Simulation summary

water attack on cluster-modeled SiO2 (Si(OH)F2-OSiH3) with Si-O bond rupture in aqueous solution, 2 further explicit waters, in pure water, associative path by ωB97M-V/SMD//B3LYP-D4 (remark: this method missed its lab check) -> electronic energy of the post-reaction complex with respect to the separated reactants -33.9 kJ/mol
aqueous cleavage of the Si-Si bond of SiH-Si at a corner of a ten-atom cage cut from silicon and capped with H, as on a (111) face (a cluster model of silicon) by water (helped by H3PO4), 3 further explicit waters, etchant at 1 mol/L, associative path by ωB97M-V/SMD//B3LYP-D4 (remark: this method missed its lab check) -> electronic energy of the post-reaction complex with respect to the separated reactants -60.8 kJ/mol
combined attack of HF and H3O⁺ on a TaO(OH)2-OTaO(OH)2 cluster representing Ta2O5 with Ta–O bond rupture in aqueous medium, 3 further explicit waters, etchant at 1 mol/L, its parts already together, a path on which the metal first binds the new group by ωB97M-V/SMD//B3LYP-D4 (remark: this method missed its lab check; includes the metal's uptake of water; the metal may hold too few waters; forms with a further bridge, which can be much lower, were left out) -> electronic energy of the post-reaction complex with respect to the separated reactants -200.1 kJ/mol
Ge-Ge bond cleavage by F⁻ in the germanium cluster model Ge(GeH3)(OH)F-GeH3 in water, 3 further explicit waters, etchant at 1 mol/L, associative path by ωB97M-V/SMD//B3LYP-D4 (remark: this method missed its lab check) -> electronic energy of the post-reaction complex with respect to the separated reactants -64.3 kJ/mol
the aqueous cleavage of the Ge-Ge bond of Ge(OGeH3)2(GeH3)-GeH3 (a cluster model of germanium under its native oxide) by water, 3 further explicit waters, in pure water, associative path by ωB97M-V/SMD//B3LYP-D4 (remark: this method missed its lab check) -> electronic energy of the post-reaction complex with respect to the separated reactants -47.2 kJ/mol
the aqueous oxidation of the Ge-Si bond of Ge(SiH3)2(OH)-SiH3 (a cluster model of SiGe) by H2O2 with HCl, 3 further explicit waters, etchant at 1 mol/L, its parts already together, multistep oxidation by ωB97M-V/SMD//B3LYP-D4 (remark: this method missed its lab check) -> electronic energy of the post-reaction complex with respect to the separated reactants -506.7 kJ/mol
Si-N cleavage reaction in silicon nitride wet etching by aqueous OH⁻ (model cluster Si(OH)3-NHSiH3), 1 further explicit water, etchant at 1 mol/L, associative path by ωB97M-V/SMD//B3LYP-D4 (remark: this method missed its lab check; with so few waters the separated reactants lie too high, so the etchant seems too reactive) -> electronic energy of the post-reaction complex with respect to the separated reactants -104.6 kJ/mol
breaking of the Ga-As bond in a cluster model of GaAs, Ga(OH)2(H2O)-AsH2, on reaction with HCl in the aqueous phase, 3 further explicit waters, etchant at 1 mol/L, its parts already together, a path on which the metal first binds the new group by ωB97M-V/SMD//B3LYP-D4 (remark: this method missed its lab check; includes the metal's uptake of water; the metal may hold too few waters) -> electronic energy of the post-reaction complex with respect to the separated reactants -86.2 kJ/mol
NH2O⁻-mediated Si–Ge bond scission in the SiGe model cluster SiH(GeH3)(OH)-GeH3 in water, 3 further explicit waters, etchant at 1 mol/L, associative path by ωB97M-V/SMD//B3LYP-D4 (remark: this method missed its lab check) -> electronic energy of the post-reaction complex with respect to the separated reactants -147.4 kJ/mol